r2SCAN meta-GGA predicts that an In atom (with a share of the trapped electrons; neighbours O at 2.06, 2.15 and 2.63 Å; nearest metal In at 2.83 Å; 3.51 Å from the defect) at an O vacancy holding one H (charge -1; as H on metal; the missing O was bonded to 2 In, 1 Ga and 1 Zn; nearest metals Ga at 1.8 Å, Zn at 1.9 Å, In at 2.3 Å, In at 3.5 Å and In at 3.6 Å) in a-InGaZnO4 (cooling rate 270 K/ps) (remark: such values missed their lab check, which had only other elements; a learned potential made the glass; metals trap two of the electrons, and in HSE06 such forms are almost never as stable as charge +1; includes a lasting rearrangement of the glass) has a quadrupole coupling C_Q of ¹¹⁵In of 434 MHz and a field-gradient asymmetry η of 0.73.